MnHgF2 (space group C2/m), under biaxial strain of +3% in the (001) plane, other dimensions fixed / GW (G₀W₀@r2SCAN) / calculated band gap 1.90 eV
Li2Au2SeS (space group C2/m), under biaxial strain of +1% in the (010) plane, other dimensions fixed / DFT (LDA) / calculated band gap 1.66 eV
Ru2FeAl (space group Fm-3m) / hybrid DFT (HSE06) (remark: not the ground state) / calculated band gap 0.00 eV
ScNiLiAl (space group F-43m) / BLYP / calculated band gap 0.00 eV